When Cr₅RbSe₈ in C2/m, monoclinic is calculated with DFT-r2SCAN, the average QTAIM charge of Rb is 0.83 e, the average QTAIM charge of Cr is 1.26 e and the average QTAIM charge of Se is -0.89 e.
We ran DFT-r2SCAN on Zn₂Pd₆P in P-62m, hexagonal and found that its average QTAIM charge of Pd is -0.17 e, its average QTAIM charge of Zn is 0.47 e and its average QTAIM charge of P is 0.10 e.
When YMg2Al9 in R-3m is calculated with DFT-r2SCAN, the average QTAIM charge of Y is 1.51 e, the average QTAIM charge of Mg is 1.53 e and the average QTAIM charge of Al is -0.51 e.
We ran DFT-r2SCAN on GaAuS₂ in Pc, monoclinic and found that its average QTAIM charge of Au is 0.18 e, its average QTAIM charge of Ga is 1.29 e and its average QTAIM charge of S is -0.74 e.
We ran DFT-r2SCAN on IrSi64 in P-43m and found that its average QTAIM charge of Ir is -0.98 e and its average QTAIM charge of Si is 0.02 e.
When YTiC2 in P63/mmc is calculated with DFT-r2SCAN, the average QTAIM charge of Y is 1.70 e, the average QTAIM charge of Ti is 1.55 e and the average QTAIM charge of C is -1.63 e.
We ran DFT-r2SCAN on InZn₄Ag in F-43m, cubic and found that its average QTAIM charge of Ag is -0.15 e, its average QTAIM charge of Zn is -0.02 e and its average QTAIM charge of In is 0.24 e.
When Dy3GaO6 in Cmc21 is calculated with DFT-r2SCAN, the average QTAIM charge of Dy is 2.19 e, the average QTAIM charge of Ga is 1.85 e and the average QTAIM charge of O is -1.40 e.
We ran DFT-r2SCAN on Cu₂LaCa in Amm2, orthorhombic and found that its average QTAIM charge of Ca is 1.29 e, its average QTAIM charge of La is 1.16 e and its average QTAIM charge of Cu is -1.22 e.
We ran DFT-r2SCAN on V4Rh5In in P4/mmm and found that its average QTAIM charge of V is 1.13 e, its average QTAIM charge of Rh is -1.00 e and its average QTAIM charge of In is 0.48 e.
When Ba₄N₂ClF in R-3m, rhombohedral is calculated with r2SCAN+rVV10, the average QTAIM charge of Ba is 1.36 e, the average QTAIM charge of N is -1.86 e, the average QTAIM charge of Cl is -0.85 e and the average QTAIM charge of F is -0.90 e.
We ran DFT-r2SCAN on Ru₂NiY₄ in R-3m, rhombohedral and found that its average QTAIM charge of Y is 1.42 e, its average QTAIM charge of Ni is -1.12 e and its average QTAIM charge of Ru is -2.29 e.
When ZrRu4Sn3 in I4/mmm is calculated with DFT-r2SCAN, the average QTAIM charge of Zr is 1.62 e, the average QTAIM charge of Ru is -0.82 e and the average QTAIM charge of Sn is 0.55 e.
When Mn₂LaCaO₆ in P2₁/m, monoclinic is calculated with r2SCAN+U, the average QTAIM charge of Ca is 1.62 e, the average QTAIM charge of La is 2.16 e, the average QTAIM charge of Mn is 1.90 e and the average QTAIM charge of O is -1.26 e.
We ran r2SCAN+rVV10 on cadmium selenide in P6₃/m, hexagonal and found that its average QTAIM charge of Cd is 0.83 e and its average QTAIM charge of Se is -0.83 e.
When Al₃Nb₄Zr₂C₃ in C2/c, monoclinic is calculated with DFT-r2SCAN, the average QTAIM charge of Zr is 1.59 e, the average QTAIM charge of Nb is 1.02 e, the average QTAIM charge of Al is -0.51 e and the average QTAIM charge of C is -1.91 e.
We ran DFT-r2SCAN on YMgO in Cmce and found that its average QTAIM charge of Y is 1.97 e, its average QTAIM charge of Mg is -0.50 e and its average QTAIM charge of O is -1.48 e.
We ran DFT-r2SCAN on GaZnLaSr in F-43m, cubic and found that its average QTAIM charge of Sr is 1.27 e, its average QTAIM charge of La is 1.23 e, its average QTAIM charge of Zn is -0.97 e and its average QTAIM charge of Ga is -1.53 e.
We ran r2SCAN+rVV10 on MoWTe₂Se₂ in P-3m1, trigonal and found that its average QTAIM charge of W is 1.20 e, its average QTAIM charge of Mo is 0.63 e, its average QTAIM charge of Te is -0.31 e and its average QTAIM charge of Se is -0.61 e.
When PtPd₃Ge in C2/m, monoclinic is calculated with DFT-r2SCAN, the average QTAIM charge of Pd is -0.10 e, the average QTAIM charge of Pt is -0.39 e and the average QTAIM charge of Ge is 0.68 e.
When Hf(SO₄)₂·4H₂O in Fddd, orthorhombic is calculated with r2SCAN+rVV10, the average QTAIM charge of Hf is 2.90 e, the average QTAIM charge of H is 0.66 e, the average QTAIM charge of S is 4.12 e and the average QTAIM charge of O is -1.37 e.
When YNi4In6 in I-42m is calculated with DFT-r2SCAN, the average QTAIM charge of Y is 1.63 e, the average QTAIM charge of Ni is -0.58 e and the average QTAIM charge of In is 0.12 e.
When Sc2AuZn in Pmmn is calculated with DFT-r2SCAN, the average QTAIM charge of Sc is 1.55 e, the average QTAIM charge of Au is -2.14 e and the average QTAIM charge of Zn is -0.96 e.
When Ca2Rh3ZnAs4 in P-4m2 is calculated with DFT-r2SCAN, the average QTAIM charge of Ca is 1.43 e, the average QTAIM charge of Rh is -0.54 e, the average QTAIM charge of Zn is 0.44 e and the average QTAIM charge of As is -0.42 e.
When MnBaO₂Se in Cmcm, orthorhombic is calculated with DFT-r2SCAN, the average QTAIM charge of Ba is 1.56 e, the average QTAIM charge of Mn is 1.71 e, the average QTAIM charge of O is -1.17 e and the average QTAIM charge of Se is -0.93 e.
When SrBa₃Si₂O₈ in P-3m1, trigonal is calculated with DFT-r2SCAN, the average QTAIM charge of Ba is 1.60 e, the average QTAIM charge of Sr is 1.60 e, the average QTAIM charge of Si is 3.29 e and the average QTAIM charge of O is -1.62 e.
When ZnTiHf₂ in P4/mmm, tetragonal is calculated with DFT-r2SCAN, the average QTAIM charge of Hf is 0.34 e, the average QTAIM charge of Ti is 0.47 e and the average QTAIM charge of Zn is -1.14 e.
We ran DFT-r2SCAN on Rh₂Ni₇Fe in P-1, triclinic and found that its average QTAIM charge of Fe is 0.57 e, its average QTAIM charge of Ni is 0.02 e and its average QTAIM charge of Rh is -0.36 e.
When MgCu₂Si₄O₁₂ in P-1, triclinic is calculated with DFT-r2SCAN, the average QTAIM charge of Cu is 1.39 e, the average QTAIM charge of Mg is 1.77 e, the average QTAIM charge of Si is 3.34 e and the average QTAIM charge of O is -1.49 e.
We ran DFT-r2SCAN on FeMo₂W₈ in C2/m, monoclinic and found that its average QTAIM charge of W is -0.03 e, its average QTAIM charge of Mo is 0.12 e and its average QTAIM charge of Fe is -0.01 e.
When diindium tritelluride in C2/m, monoclinic is calculated with r2SCAN+rVV10, the average QTAIM charge of In is 0.90 e and the average QTAIM charge of Te is -0.60 e.
When Ag4Au8In in Pmm2 is calculated with DFT-r2SCAN, the average QTAIM charge of Ag is 0.21 e, the average QTAIM charge of Au is -0.17 e and the average QTAIM charge of In is 0.51 e.